Relaxed structures from a DFT study of Co on Hf's site in HfZrO4 (P-1)

They can include metastable forms and reference structures, such as a clean host or a free molecule. Learned potentials proposed many of the starting structures, and made any amorphous part.

A periodic cell (CoHf11O48Zr12, charge +2, net moment 1 μB), relaxed in HSE06 with forces of up to 0.19 eV/Å left:
72
Lattice="-6.0065 5.1987 -5.2178 -6.0416 -5.2094 -5.2139 -3.3502 0.0228 10.493" pbc="T T T"
O -8.586 -0.855 -7.116
Zr -10.322 0.183 -6.637
Hf -7.384 -2.369 -6.319
Hf -7.34 2.781 -6.293
O -9.075 1.7 -6.04
O -10.907 -1.287 -5.296
O -6.226 1.23 -5.103
O -6.162 -3.811 -4.993
O -11.351 1.265 -5.007
O -8.121 -1.685 -4.481
O -8.079 3.473 -4.389
Hf -9.806 -2.813 -4.092
Hf -9.776 2.371 -4.094
Zr -6.865 -0.296 -3.684
Zr -12.053 -0.211 -3.636
O -8.6 0.855 -3.39
O -5.364 -1.639 -2.862
O -10.467 -1.331 -2.677
O -5.351 3.783 -2.703
O -5.78 1.238 -2.462
O -10.911 1.359 -2.426
O -6.054 -4.195 -2.207
O -7.61 -0.917 -1.8
O -2.511 -0.918 -1.824
O -12.792 -0.84 -1.752
O -7.677 4.288 -1.775
Zr -9.324 0.221 -1.509
Zr -4.185 0.183 -1.495
Zr -14.515 0.228 -1.443
Hf -6.468 -2.464 -1.083
Hf -6.372 2.716 -1.039
O -3.013 1.689 -0.772
O -8.171 1.791 -0.812
O -8.222 -3.524 -0.723
O -4.909 -1.287 -0.143
O -10.023 -1.249 -0.056
O -5.334 1.274 0.147
O -10.476 1.296 0.165
O -7.224 -1.731 0.801
O -12.407 -1.592 0.832
O -7.18 3.498 0.814
Hf -8.928 -2.821 1.143
Hf -8.903 2.427 1.127
Zr -11.077 -0.214 1.543
Zr -6.036 -0.25 1.514
Zr -0.866 -0.168 1.501
O -7.738 0.893 1.821
O -13.078 1.22 1.782
O -7.733 -4.271 1.919
O -2.602 0.907 1.859
O -9.598 -1.325 2.536
O -4.422 -1.323 2.513
O -9.55 3.877 2.541
O -10.081 -3.86 2.819
O -10.054 1.354 2.769
O -4.938 1.385 2.764
O -6.741 -0.877 3.411
Zr -8.419 0.257 3.728
Zr -3.457 0.297 3.744
Hf -5.546 -2.372 4.161
Hf -5.569 2.877 4.183
O -7.322 -3.408 4.528
O -7.273 1.765 4.469
O -9.027 -1.303 5.136
O -4.064 -1.235 5.156
O -9.148 3.985 5.159
O -4.505 1.313 5.4
O -6.422 -1.691 6.028
Co -8.004 -2.622 6.052
Hf -8.027 2.392 6.367
Zr -5.151 -0.203 6.804
O -6.829 0.919 7.1

A periodic cell (CoHf11O48Zr12, charge -1), relaxed in HSE06 with forces of up to 0.14 eV/Å left:
72
Lattice="-6.0065 5.1987 -5.2178 -6.0416 -5.2094 -5.2139 -3.3502 0.0228 10.493" pbc="T T T"
O -8.572 -0.864 -7.058
Zr -10.286 0.279 -6.75
Hf -7.343 -2.385 -6.298
Hf -7.34 2.815 -6.291
O -9.051 1.728 -5.989
O -10.941 -1.255 -5.329
O -6.243 1.226 -5.099
O -6.198 -3.87 -5.041
O -11.346 1.296 -5.008
O -8.116 -1.703 -4.453
O -8.07 3.499 -4.413
Hf -9.831 -2.815 -4.129
Hf -9.756 2.375 -4.084
Zr -6.846 -0.313 -3.672
Zr -12.048 -0.204 -3.663
O -8.586 0.873 -3.362
O -5.344 -1.482 -2.747
O -10.48 -1.346 -2.709
O -5.335 3.814 -2.725
O -5.805 1.3 -2.469
O -10.914 1.342 -2.423
O -5.999 -4.054 -2.264
O -12.78 -0.852 -1.751
O -7.653 -0.929 -1.801
O -2.513 -0.886 -1.811
O -7.696 4.258 -1.808
Zr -9.338 0.215 -1.484
Zr -4.238 0.183 -1.512
Zr -14.501 0.253 -1.428
Hf -6.45 -2.43 -1.077
Hf -6.453 2.824 -1.075
O -3.03 1.711 -0.803
O -8.221 -3.48 -0.734
O -8.155 1.7 -0.739
O -10.059 -1.252 -0.079
O -4.899 -1.266 -0.1
O -5.348 1.276 0.139
O -10.487 1.295 0.169
O -12.374 -1.714 0.847
O -7.235 -1.707 0.823
O -7.205 3.505 0.827
Hf -8.96 -2.793 1.138
Hf -8.919 2.393 1.138
Zr -6.024 -0.228 1.533
Zr -0.84 -0.158 1.549
Zr -11.267 -0.144 1.562
O -2.603 0.908 1.83
O -12.981 0.995 1.806
O -7.747 -4.279 1.889
O -7.727 0.9 1.856
O -9.612 -1.318 2.541
O -4.451 -1.339 2.514
O -9.559 3.879 2.543
O -10.073 -3.85 2.802
O -10.05 1.368 2.778
O -4.916 1.355 2.758
O -6.752 -0.866 3.431
Zr -8.472 0.223 3.74
Zr -3.332 0.236 3.725
Hf -5.558 -2.361 4.177
Hf -5.563 2.83 4.17
O -7.296 -3.427 4.481
O -7.291 1.746 4.458
O -4.01 -1.254 5.143
O -9.039 -1.3 5.152
O -9.118 3.964 5.156
O -4.493 1.284 5.392
O -6.345 -1.716 6.042
Co -7.943 -2.705 6.06
Hf -8.043 2.386 6.361
Zr -5.163 -0.234 6.778
O -6.861 0.882 7.078

A periodic cell (CoHf11O48Zr12, charge -1, net moment 2 μB), relaxed in HSE06 with forces of up to 0.15 eV/Å left:
72
Lattice="-6.0065 5.1987 -5.2178 -6.0416 -5.2094 -5.2139 -3.3502 0.0228 10.493" pbc="T T T"
O -8.559 -0.893 -7.033
Zr -10.266 0.26 -6.753
Hf -7.351 -2.378 -6.297
Hf -7.339 2.822 -6.287
O -9.046 1.726 -5.984
O -10.941 -1.267 -5.325
O -6.248 1.279 -5.088
O -6.159 -3.852 -5.044
O -11.35 1.29 -5.021
O -8.129 -1.717 -4.431
O -8.076 3.509 -4.413
Hf -9.835 -2.823 -4.125
Hf -9.765 2.382 -4.089
Zr -6.868 -0.285 -3.683
Zr -12.046 -0.211 -3.669
O -8.595 0.88 -3.368
O -5.352 -1.419 -2.727
O -10.483 -1.345 -2.711
O -5.335 3.82 -2.721
O -5.806 1.316 -2.469
O -10.922 1.344 -2.435
O -5.963 -4.014 -2.302
O -12.782 -0.856 -1.754
O -7.664 -0.921 -1.798
O -2.522 -0.891 -1.818
O -7.684 4.275 -1.8
Zr -9.346 0.214 -1.487
Zr -4.251 0.181 -1.518
Zr -14.505 0.24 -1.447
Hf -6.448 -2.418 -1.086
Hf -6.452 2.822 -1.075
O -3.03 1.696 -0.788
O -8.214 -3.477 -0.743
O -8.165 1.711 -0.746
O -10.048 -1.262 -0.09
O -4.897 -1.271 -0.095
O -5.361 1.268 0.138
O -10.488 1.288 0.167
O -12.357 -1.732 0.845
O -7.228 -1.715 0.823
O -7.207 3.498 0.827
Hf -8.956 -2.795 1.135
Hf -8.922 2.39 1.137
Zr -6.028 -0.229 1.543
Zr -11.238 -0.173 1.578
Zr -0.838 -0.159 1.559
O -7.732 0.893 1.844
O -2.595 0.904 1.835
O -7.752 -4.293 1.872
O -12.927 0.894 1.855
O -9.597 -1.33 2.532
O -4.45 -1.341 2.521
O -9.559 3.878 2.545
O -10.079 -3.859 2.802
O -10.05 1.369 2.784
O -4.916 1.352 2.759
O -6.758 -0.866 3.445
Zr -8.486 0.238 3.744
Zr -3.334 0.239 3.725
Hf -5.543 -2.363 4.162
Hf -5.562 2.829 4.166
O -7.274 -3.446 4.452
O -7.293 1.751 4.457
O -9.153 -1.211 5.124
O -4.02 -1.252 5.152
O -9.119 3.982 5.162
O -4.488 1.279 5.393
O -6.355 -1.742 6.041
Co -7.936 -2.734 6.069
Hf -8.039 2.396 6.367
Zr -5.159 -0.224 6.793
O -6.861 0.879 7.07

A periodic cell (CoHf11O48Zr12, charge -1, net moment 4 μB), relaxed in HSE06 with forces of up to 0.16 eV/Å left:
72
Lattice="-6.0065 5.1987 -5.2178 -6.0416 -5.2094 -5.2139 -3.3502 0.0228 10.493" pbc="T T T"
O -8.561 -0.885 -7.04
Zr -10.275 0.261 -6.74
Hf -7.346 -2.38 -6.29
Hf -7.337 2.823 -6.289
O -9.05 1.726 -5.991
O -10.94 -1.265 -5.325
O -6.181 -3.873 -5.055
O -6.246 1.27 -5.089
O -11.352 1.288 -5.026
O -8.125 -1.714 -4.43
O -8.074 3.505 -4.414
Hf -9.829 -2.823 -4.123
Hf -9.767 2.382 -4.093
Zr -6.869 -0.283 -3.678
Zr -12.051 -0.214 -3.671
O -8.592 0.882 -3.369
O -5.353 -1.4 -2.696
O -10.48 -1.349 -2.712
O -5.333 3.826 -2.721
O -5.805 1.32 -2.469
O -10.915 1.341 -2.442
O -5.953 -3.994 -2.318
O -12.787 -0.882 -1.775
O -7.67 -0.921 -1.798
O -2.52 -0.891 -1.818
O -7.678 4.277 -1.804
Zr -9.35 0.214 -1.488
Zr -4.245 0.186 -1.512
Zr -14.486 0.248 -1.447
Hf -6.451 -2.412 -1.076
Hf -6.455 2.821 -1.075
O -8.168 1.709 -0.75
O -3.029 1.706 -0.788
O -8.215 -3.473 -0.749
O -10.051 -1.258 -0.085
O -4.895 -1.268 -0.086
O -5.359 1.271 0.14
O -10.494 1.294 0.172
O -12.364 -1.716 0.841
O -7.228 -1.713 0.826
O -7.207 3.494 0.819
Hf -8.952 -2.798 1.132
Hf -8.921 2.391 1.135
Zr -6.029 -0.225 1.543
Zr -0.84 -0.157 1.546
Zr -11.232 -0.174 1.569
O -7.761 -4.307 1.849
O -12.95 0.92 1.845
O -2.6 0.9 1.833
O -7.734 0.896 1.85
O -9.602 -1.326 2.532
O -4.452 -1.342 2.519
O -9.568 3.869 2.537
O -10.072 -3.852 2.799
O -10.053 1.363 2.785
O -4.914 1.35 2.761
O -6.759 -0.869 3.44
Zr -8.481 0.23 3.749
Zr -3.33 0.234 3.729
Hf -5.564 -2.375 4.157
Hf -5.563 2.829 4.166
O -7.245 -3.487 4.412
O -7.288 1.741 4.464
O -9.13 -1.234 5.143
O -4.024 -1.253 5.151
O -9.117 3.974 5.158
O -4.486 1.284 5.392
O -6.38 -1.705 6.039
Co -7.929 -2.746 6.171
Hf -8.038 2.395 6.366
Zr -5.148 -0.215 6.789
O -6.853 0.893 7.081

A periodic cell (CoHf11O48Zr12, charge +1, net moment 4 μB), relaxed in HSE06 with forces of up to 0.19 eV/Å left:
72
Lattice="-6.0065 5.1987 -5.2178 -6.0416 -5.2094 -5.2139 -3.3502 0.0228 10.493" pbc="T T T"
O -8.563 -0.9 -7.085
Zr -10.301 0.186 -6.64
Hf -7.383 -2.361 -6.301
Hf -7.345 2.821 -6.282
O -9.059 1.701 -6.042
O -10.948 -1.299 -5.295
O -6.24 1.311 -5.095
O -6.109 -3.77 -4.966
O -11.343 1.264 -4.999
O -8.158 -1.692 -4.464
O -8.099 3.513 -4.441
Hf -9.835 -2.838 -4.105
Hf -9.773 2.392 -4.109
Zr -6.897 -0.265 -3.716
Zr -12.055 -0.225 -3.647
O -8.606 0.884 -3.386
O -5.356 -1.545 -2.872
O -10.482 -1.351 -2.692
O -5.318 3.811 -2.699
O -5.791 1.282 -2.479
O -10.915 1.346 -2.428
O -5.937 -4.094 -2.249
O -2.537 -0.918 -1.864
O -7.611 -0.918 -1.822
O -7.708 4.234 -1.822
O -12.785 -0.86 -1.748
Zr -9.325 0.21 -1.503
Zr -4.226 0.191 -1.513
Zr -14.487 0.226 -1.426
Hf -6.446 -2.454 -1.107
Hf -6.467 2.792 -1.07
O -3.016 1.662 -0.77
O -8.192 -3.507 -0.735
O -8.176 1.703 -0.745
O -4.9 -1.288 -0.154
O -10.014 -1.263 -0.081
O -5.356 1.264 0.144
O -10.506 1.287 0.169
O -7.205 -1.722 0.807
O -12.382 -1.629 0.836
O -7.23 3.514 0.81
Hf -8.898 -2.811 1.129
Hf -8.925 2.397 1.135
Zr -6.035 -0.226 1.526
Zr -11.083 -0.242 1.551
Zr -0.857 -0.172 1.59
O -7.734 0.901 1.846
O -12.935 0.978 1.849
O -7.739 -4.285 1.911
O -2.578 0.919 1.866
O -9.58 -1.353 2.517
O -4.459 -1.343 2.505
O -9.548 3.877 2.562
O -10.086 -3.886 2.834
O -4.909 1.348 2.771
O -10.069 1.357 2.766
O -6.753 -0.868 3.455
Zr -3.341 0.23 3.731
Zr -8.453 0.275 3.74
Hf -5.543 -2.384 4.124
Hf -5.548 2.838 4.171
O -7.302 -3.416 4.478
O -7.273 1.766 4.475
O -9.178 -1.17 5.086
O -4.111 -1.254 5.185
O -9.139 4.022 5.186
O -4.467 1.311 5.408
Co -8.006 -2.581 6.055
O -6.5 -1.752 6.069
Hf -8.032 2.408 6.37
Zr -5.103 -0.146 6.836
O -6.832 0.904 7.068

A periodic cell (CoHf11O48Zr12, charge +3, net moment 4 μB), relaxed in HSE06:
72
Lattice="-6.0065 5.1987 -5.2178 -6.0416 -5.2094 -5.2139 -3.3502 0.0228 10.493" pbc="T T T"
O -8.55 -0.906 -7.099
Zr -10.235 0.165 -6.688
Hf -7.33 -2.306 -6.289
Hf -7.328 2.809 -6.328
O -9.038 1.684 -6.034
O -10.93 -1.288 -5.315
O -6.26 -3.948 -5.103
O -11.382 1.248 -5.125
O -6.233 1.381 -5.1
O -8.142 3.514 -4.483
O -8.147 -1.665 -4.443
Hf -9.822 2.395 -4.184
Hf -9.809 -2.801 -4.085
Zr -6.959 -0.14 -3.799
Zr -12.043 -0.246 -3.685
O -8.617 0.913 -3.423
O -5.083 -1.269 -2.846
O -10.458 -1.342 -2.698
O -5.348 3.884 -2.712
O -5.734 -3.847 -2.577
O -10.901 1.325 -2.515
O -5.755 1.339 -2.478
O -7.503 -0.893 -1.885
O -2.514 -0.9 -1.88
O -12.772 -0.896 -1.796
O -7.712 4.258 -1.821
Zr -14.47 0.157 -1.498
Zr -9.297 0.195 -1.525
Zr -4.165 0.322 -1.448
Hf -6.46 2.809 -1.074
Hf -6.495 -2.442 -1.045
O -8.174 1.71 -0.767
O -8.136 -3.553 -0.735
O -2.957 1.712 -0.729
O -4.902 -1.266 -0.19
O -9.953 -1.276 -0.106
O -10.502 1.255 0.104
O -5.336 1.299 0.158
O -7.188 -1.706 0.786
O -12.328 -1.649 0.812
O -7.273 3.55 0.774
Hf -8.876 -2.799 1.128
Hf -8.933 2.378 1.113
Zr -11.028 -0.26 1.517
Zr -0.973 -0.275 1.544
Zr -6.026 -0.191 1.536
O -7.718 0.907 1.836
O -12.782 0.936 1.866
O -2.592 0.923 1.899
O -7.656 -4.217 1.95
O -4.457 -1.355 2.495
O -9.547 -1.344 2.505
O -9.511 3.901 2.537
O -10.039 1.368 2.741
O -10.032 -3.847 2.782
O -4.918 1.333 2.776
O -6.782 -0.947 3.478
Zr -3.381 0.217 3.727
Zr -8.441 0.269 3.755
Hf -5.565 -2.477 4.027
Hf -5.536 2.829 4.168
O -7.236 1.733 4.497
O -7.274 -3.5 4.686
O -9.277 -1.074 5.078
O -4.375 -1.305 5.244
O -9.119 3.975 5.168
O -4.4 1.309 5.38
Co -8.102 -3.566 6.299
Hf -8.007 2.448 6.358
O -7.577 -1.737 6.815
Zr -5.051 -0.03 6.891
O -6.791 0.948 7.099

A periodic cell (CoHf11O48Zr12, net moment 3 μB), relaxed in HSE06 with forces of up to 0.12 eV/Å left:
72
Lattice="-6.0065 5.1987 -5.2178 -6.0416 -5.2094 -5.2139 -3.3502 0.0228 10.493" pbc="T T T"
O -8.578 -0.874 -7.075
Zr -10.302 0.243 -6.711
Hf -7.369 -2.353 -6.302
Hf -7.352 2.807 -6.282
O -9.06 1.711 -5.996
O -10.944 -1.269 -5.32
O -6.243 1.277 -5.092
O -6.109 -3.851 -5.022
O -11.353 1.279 -5.014
O -8.138 -1.705 -4.45
O -8.085 3.504 -4.418
Hf -9.832 -2.826 -4.122
Hf -9.764 2.377 -4.095
Zr -6.857 -0.296 -3.698
Zr -12.052 -0.211 -3.656
O -8.591 0.874 -3.374
O -5.333 -1.463 -2.76
O -10.489 -1.346 -2.704
O -5.336 3.818 -2.713
O -5.797 1.304 -2.471
O -10.916 1.349 -2.434
O -5.967 -4.038 -2.283
O -7.646 -0.924 -1.81
O -2.522 -0.903 -1.837
O -7.691 4.262 -1.802
O -12.785 -0.841 -1.74
Zr -14.523 0.207 -1.45
Zr -9.332 0.209 -1.499
Zr -4.241 0.177 -1.516
Hf -6.446 -2.423 -1.088
Hf -6.459 2.807 -1.07
O -3.021 1.686 -0.783
O -8.208 -3.483 -0.732
O -8.175 1.712 -0.744
O -4.897 -1.274 -0.105
O -10.045 -1.25 -0.079
O -5.358 1.27 0.139
O -10.506 1.299 0.166
O -12.37 -1.693 0.842
O -7.222 -1.71 0.82
O -7.214 3.505 0.831
Hf -8.936 -2.792 1.134
Hf -8.92 2.388 1.139
Zr -6.031 -0.223 1.537
Zr -11.194 -0.187 1.551
Zr -0.853 -0.173 1.571
O -7.737 0.894 1.845
O -2.586 0.913 1.847
O -12.985 0.981 1.817
O -7.746 -4.275 1.906
O -9.616 -1.323 2.515
O -4.443 -1.337 2.518
O -9.554 3.884 2.553
O -10.088 -3.865 2.813
O -10.059 1.365 2.777
O -4.911 1.354 2.762
O -6.752 -0.869 3.443
Zr -8.472 0.239 3.749
Zr -3.329 0.248 3.727
Hf -5.514 -2.349 4.136
Hf -5.562 2.833 4.171
O -7.295 -3.409 4.469
O -7.288 1.755 4.459
O -9.157 -1.217 5.106
O -4.049 -1.241 5.165
O -9.133 3.977 5.168
O -4.483 1.299 5.399
O -6.396 -1.751 6.021
Co -7.847 -2.833 6.115
Hf -8.039 2.398 6.366
Zr -5.146 -0.183 6.811
O -6.85 0.887 7.069

A periodic cell (CoHf11O48Zr12, net moment 5 μB), relaxed in HSE06 with forces of up to 0.21 eV/Å left:
72
Lattice="-6.0065 5.1987 -5.2178 -6.0416 -5.2094 -5.2139 -3.3502 0.0228 10.493" pbc="T T T"
O -8.563 -0.883 -7.076
Zr -10.308 0.197 -6.66
Hf -7.37 -2.393 -6.286
Hf -7.343 2.823 -6.296
O -9.067 1.71 -6.047
O -10.944 -1.285 -5.303
O -6.223 -3.862 -5.057
O -6.24 1.286 -5.095
O -11.354 1.264 -5.023
O -8.146 -1.702 -4.441
O -8.088 3.497 -4.431
Hf -9.836 -2.836 -4.109
Hf -9.783 2.394 -4.106
Zr -6.897 -0.262 -3.694
Zr -12.058 -0.228 -3.643
O -8.609 0.888 -3.384
O -5.363 -1.423 -2.754
O -10.477 -1.356 -2.692
O -5.306 3.85 -2.713
O -5.804 1.326 -2.48
O -10.919 1.338 -2.44
O -5.903 -4.011 -2.331
O -12.796 -0.896 -1.774
O -7.657 -0.92 -1.81
O -2.528 -0.892 -1.829
O -7.677 4.266 -1.816
Zr -9.343 0.216 -1.498
Zr -4.24 0.196 -1.518
Zr -14.491 0.255 -1.423
Hf -6.449 -2.423 -1.096
Hf -6.47 2.807 -1.075
O -8.166 1.703 -0.752
O -3.041 1.7 -0.783
O -8.192 -3.506 -0.746
O -10.025 -1.275 -0.071
O -4.901 -1.28 -0.117
O -5.363 1.263 0.141
O -10.483 1.267 0.172
O -7.219 -1.722 0.81
O -12.386 -1.622 0.834
O -7.214 3.495 0.813
Hf -8.918 -2.832 1.124
Hf -8.923 2.397 1.134
Zr -6.035 -0.232 1.537
Zr -0.854 -0.161 1.541
Zr -11.085 -0.244 1.565
O -2.598 0.901 1.843
O -7.743 -4.304 1.88
O -7.738 0.896 1.857
O -12.902 1.071 1.863
O -9.576 -1.341 2.529
O -4.459 -1.346 2.506
O -9.57 3.863 2.544
O -10.067 -3.856 2.798
O -10.064 1.348 2.778
O -4.917 1.347 2.765
O -6.768 -0.887 3.442
Zr -3.342 0.216 3.727
Zr -8.46 0.252 3.757
Hf -5.578 -2.395 4.162
Hf -5.557 2.833 4.167
O -7.252 -3.504 4.48
O -7.268 1.742 4.486
O -9.154 -1.216 5.134
O -4.038 -1.266 5.151
O -9.124 3.979 5.169
O -4.475 1.287 5.39
O -6.385 -1.704 6.044
Co -8 -2.604 6.184
Hf -8.035 2.411 6.369
Zr -5.132 -0.197 6.799
O -6.839 0.915 7.081

A periodic cell (CoHf11O48Zr12, charge +2, net moment 5 μB), relaxed in HSE06 with forces of up to 0.30 eV/Å left:
72
Lattice="-6.0065 5.1987 -5.2178 -6.0416 -5.2094 -5.2139 -3.3502 0.0228 10.493" pbc="T T T"
O -8.533 -0.883 -7.05
Zr -10.244 0.199 -6.719
Hf -7.316 -2.327 -6.281
Hf -7.312 2.822 -6.317
O -9.051 1.73 -6.054
O -10.934 -1.277 -5.317
O -6.309 -3.986 -5.148
O -11.37 1.256 -5.098
O -6.239 1.35 -5.104
O -8.115 -1.699 -4.411
O -8.098 3.493 -4.447
Hf -9.801 2.4 -4.181
Hf -9.812 -2.795 -4.09
Zr -6.946 -0.157 -3.782
Zr -12.045 -0.248 -3.693
O -8.614 0.885 -3.439
O -5.037 -1.248 -2.826
O -10.446 -1.345 -2.698
O -5.354 3.867 -2.707
O -5.815 -3.847 -2.49
O -10.885 1.316 -2.522
O -5.761 1.335 -2.476
O -7.483 -0.88 -1.86
O -12.751 -0.884 -1.785
O -2.473 -0.841 -1.816
O -7.705 4.283 -1.797
Zr -14.452 0.186 -1.497
Zr -9.297 0.187 -1.519
Zr -4.167 0.329 -1.435
Hf -6.464 2.817 -1.074
Hf -6.495 -2.469 -1.038
O -8.184 -3.507 -0.764
O -8.189 1.721 -0.783
O -2.996 1.765 -0.759
O -4.898 -1.26 -0.178
O -9.962 -1.271 -0.1
O -10.508 1.256 0.108
O -5.345 1.3 0.159
O -12.305 -1.714 0.84
O -7.177 -1.74 0.831
O -7.252 3.509 0.792
Hf -8.898 -2.794 1.125
Hf -8.943 2.378 1.115
Zr -11.084 -0.245 1.545
Zr -6.029 -0.196 1.538
Zr -0.937 -0.239 1.544
O -12.85 0.829 1.825
O -7.737 0.885 1.822
O -7.712 -4.296 1.862
O -2.623 0.894 1.869
O -4.445 -1.353 2.486
O -9.551 -1.338 2.521
O -9.518 3.891 2.539
O -10.046 1.374 2.744
O -10.035 -3.833 2.757
O -4.925 1.34 2.77
O -6.746 -0.894 3.49
Zr -3.386 0.212 3.723
Zr -8.447 0.251 3.752
Hf -5.561 -2.488 4.01
Hf -5.541 2.823 4.171
O -7.256 -3.459 4.491
O -7.258 1.746 4.475
O -9.236 -1.118 5.107
O -9.085 3.961 5.167
O -4.371 -1.307 5.255
O -4.42 1.298 5.373
Co -8.114 -3.431 6.245
Hf -8.014 2.44 6.356
O -7.482 -1.712 6.885
Zr -5.051 -0.036 6.893
O -6.804 0.921 7.087

A periodic cell (CoHf11O48Zr12, charge +3), relaxed in DD-RSH-CAM with forces of up to 0.12 eV/Å left:
72
Lattice="-6.0065 5.1987 -5.2178 -6.0416 -5.2094 -5.2139 -3.3502 0.0228 10.493" pbc="T T T"
O -8.587 -0.901 -7.156
Zr -10.266 0.169 -6.666
Hf -7.388 -2.262 -6.342
Hf -7.323 2.817 -6.33
O -9.027 1.66 -6.03
O -10.939 -1.294 -5.317
O -11.366 1.255 -5.095
O -6.219 1.407 -5.09
O -6.099 -3.948 -4.983
O -8.176 -1.649 -4.488
O -8.158 3.555 -4.52
Hf -9.814 2.404 -4.178
Hf -9.796 -2.818 -4.091
O -4.427 -1.874 -3.763
Zr -6.965 -0.139 -3.821
Zr -12.038 -0.238 -3.683
O -8.6 0.947 -3.402
O -5.235 -1.317 -2.87
O -10.468 -1.349 -2.717
O -5.375 3.845 -2.696
O -5.713 -3.834 -2.524
O -10.888 1.33 -2.496
O -5.726 1.306 -2.468
O -2.553 -0.975 -1.975
O -7.543 -0.905 -1.909
O -12.75 -0.886 -1.789
O -7.72 4.227 -1.83
Zr -9.29 0.205 -1.532
Zr -4.154 0.273 -1.478
Zr -14.4 0.188 -1.448
Hf -6.48 -2.42 -1.071
Hf -6.452 2.781 -1.061
O -8.108 -3.56 -0.713
O -2.929 1.647 -0.72
O -8.162 1.693 -0.74
O -4.903 -1.268 -0.19
O -9.967 -1.265 -0.127
O -10.486 1.27 0.118
O -5.312 1.29 0.161
O -12.314 -1.677 0.794
O -7.191 -1.674 0.765
O -7.268 3.566 0.771
Hf -8.841 -2.786 1.129
Hf -8.923 2.395 1.121
Zr -11.041 -0.257 1.47
Zr -6.02 -0.192 1.538
Zr -0.961 -0.297 1.579
O -12.981 0.741 1.797
O -7.702 0.932 1.85
O -2.55 0.944 1.929
O -7.639 -4.197 1.987
O -9.584 -1.331 2.455
O -4.459 -1.341 2.489
O -9.489 3.921 2.562
O -10.045 1.375 2.731
O -4.885 1.325 2.785
O -9.999 -3.848 2.853
O -6.791 -0.94 3.455
Zr -3.353 0.227 3.738
Zr -8.437 0.285 3.736
Hf -5.564 -2.466 4.032
Hf -5.526 2.819 4.163
O -7.231 1.729 4.497
O -7.231 -3.443 4.75
O -9.37 -1.02 5.001
O -9.133 4 5.17
O -4.377 -1.293 5.259
O -4.365 1.322 5.4
Co -8.074 -3.431 6.375
Hf -7.992 2.433 6.363
Zr -4.991 -0.01 6.915
O -6.765 0.931 7.093

A periodic cell (CoHf11O48Zr12, charge +3, net moment 2 μB), relaxed in DD-RSH-CAM with forces of up to 0.12 eV/Å left:
72
Lattice="-6.0065 5.1987 -5.2178 -6.0416 -5.2094 -5.2139 -3.3502 0.0228 10.493" pbc="T T T"
O -8.574 -0.924 -7.091
Zr -10.26 0.175 -6.726
Hf -7.357 -2.325 -6.298
Hf -7.346 2.789 -6.328
O -9.043 1.67 -6.025
O -10.955 -1.286 -5.331
O -6.218 -4.01 -5.162
O -11.37 1.248 -5.088
O -6.228 1.329 -5.106
O -8.16 -1.66 -4.456
O -8.134 3.516 -4.488
Hf -9.797 2.374 -4.192
Co -4.807 -3.43 -4.146
Hf -9.818 -2.799 -4.087
Zr -6.96 -0.167 -3.8
Zr -12.057 -0.232 -3.682
O -8.585 0.909 -3.41
O -5.008 -1.192 -2.889
O -10.484 -1.34 -2.705
O -5.382 3.881 -2.733
O -5.801 -3.827 -2.484
O -10.848 1.323 -2.52
O -5.745 1.337 -2.466
O -7.496 -0.915 -1.898
O -2.491 -0.885 -1.87
O -12.778 -0.864 -1.769
O -7.723 4.253 -1.828
Zr -14.53 0.087 -1.531
Zr -9.29 0.175 -1.524
Zr -4.163 0.321 -1.435
Hf -6.468 2.81 -1.077
Hf -6.5 -2.461 -1.016
O -8.151 -3.54 -0.695
O -8.178 1.688 -0.746
O -2.965 1.702 -0.706
O -4.914 -1.271 -0.195
O -9.983 -1.256 -0.108
O -10.526 1.294 0.109
O -5.334 1.288 0.171
O -12.335 -1.691 0.805
O -7.201 -1.693 0.81
O -7.263 3.535 0.789
Hf -8.897 -2.778 1.148
Hf -8.917 2.357 1.123
Zr -0.971 -0.268 1.534
Zr -11.113 -0.242 1.532
Zr -6.025 -0.191 1.529
O -12.851 0.839 1.825
O -7.693 -4.237 1.95
O -7.703 0.898 1.869
O -2.575 0.946 1.91
O -9.586 -1.339 2.511
O -4.434 -1.333 2.461
O -9.531 3.894 2.53
O -10.026 1.363 2.745
O -10.043 -3.855 2.769
O -4.904 1.329 2.783
O -6.777 -0.998 3.502
Zr -3.347 0.258 3.736
Zr -8.458 0.238 3.756
Hf -5.409 -2.406 3.974
Hf -5.551 2.821 4.178
O -7.241 1.695 4.501
O -7.159 -3.439 4.585
O -9.267 -1.144 5.083
O -9.13 3.917 5.143
O -4.291 -1.254 5.229
O -4.413 1.335 5.391
Hf -8.018 2.433 6.356
O -7.493 -1.634 6.786
Zr -5.068 -0.009 6.884
O -6.775 0.976 7.131
